Computed values

Q: What does PET-MAD-S 1.6 (machine-learned potential) give for orthorhombic ordered Ta0.5Nb0.5N [Pmm2] (Pmm2 ordered phase, 33% dissimilar pairs)?
A: The E_rel (reference: Pmm2 ordering, 17% unlike pairs) is -4.307 meV per atom.